Relaxed structures from a DFT study of the gas-phase protolysis Pt(MeCp)(CH3)Cl2 + HCl → Pt(MeCp)Cl3 + CH4

They can include metastable forms and fragments. Learned potentials proposed many of the starting structures.

A free molecule (6 C, 3 Cl, 7 H and 1 Pt atoms, singlet), relaxed in ωB97X-D3(BJ):
17
pbc="F F F"
Pt 0.656 1.119 0.034
C -1.022 -1.306 1.55
H -0.201 -1.485 2.256
H -1.547 -2.256 1.361
H -1.722 -0.595 2.007
C -0.501 -0.778 0.255
C -1.177 0.135 -0.621
H -2.167 0.559 -0.459
C -0.327 0.373 -1.769
H -0.549 1.045 -2.597
C 0.882 -0.344 -1.574
H 1.756 -0.317 -2.225
C 0.797 -1.032 -0.304
H 1.572 -1.653 0.142
Cl 0.572 1.533 2.296
Cl 0.087 3.317 -0.376
Cl 2.892 1.685 0.024

The reactants' complex (7 C, 3 Cl, 11 H and 1 Pt atoms, singlet), relaxed in ωB97X-D3(BJ):
22
pbc="F F F"
Pt 0.146 0.489 0.494
C -0.914 2.245 0.654
H -1.976 1.991 0.777
H -0.548 2.784 1.533
H -0.743 2.829 -0.26
C -0.043 -2.873 1.045
H -0.394 -2.472 2.009
H -0.716 -3.689 0.74
H 0.968 -3.279 1.183
C -0.048 -1.792 0.015
C 1.037 -1.301 -0.716
H 2.068 -1.641 -0.633
C 0.58 -0.187 -1.54
H 1.192 0.401 -2.222
C -0.83 -0.066 -1.375
H -1.472 0.655 -1.881
C -1.213 -0.966 -0.326
H -2.221 -1.117 0.059
Cl -0.214 0.247 2.761
Cl 2.06 1.764 0.867
Cl 1.474 3.203 -2.19
H 1.806 2.776 -0.996
